| compound | system | functional | a_iso(¹¹B) [MHz] | axial part b of the boron-11 hyperfine tensor (where A∥ = a + 2b) [MHz] | ¹¹B quadrupolar coupling constant C_Q [MHz] | atomic spin population (Voronoi partitioning) [electrons] |
|---|---|---|---|---|---|---|
| c-BN | pair made of C replacing B and C replacing B, charge +1, spin 1/2, about Cs symmetry, nucleus: B with 4 N at 1.55 to 1.60 Å, 2.56 Å from the atom with the most spin, mean of 2 alike | PBEsol on HSE06 geometries | 4.77 | 1.12 | 0.50 | 0.010 |